Simulation summary

Crystal, Space group, Case, Functional, Distance between Ca and its nearest neighbor Te in the -1 charge state [angstrom], Calcium displacement from the lattice site in the -1 charge state [angstrom]
BiSbTe3, "P2/m, #10", "Ca_Sb defect, an ordered alloy", DD-RSH-CAM, 3.15, 0.07